Calculated properties

With r2SCAN+rVV10 with PBEsol's Born charges and ε∞, we obtain for rock-salt MgO with 5 Be for Mg in 16 formula units (one quasi-random cell, stress-free, space group P1, pseudocubic axes a ≤ b ≤ c, single domain at 0 K and fixed strain) (remark: this method missed its lab check; r2SCAN+rVV10 misses the rise in permittivity seen in real (Be,Mg)O films) an isotropic average of the static dielectric tensor of 11.4, an ε_a(0) of 13.8, a b-axis static dielectric constant of 9.58 and a static dielectric constant along c of 10.6.